Calculated properties

CaAu2Zn2 [I4/mmm, tetragonal] | r²SCAN | density of states at the Fermi energy including spin-orbit interaction: 0.33 per eV per atom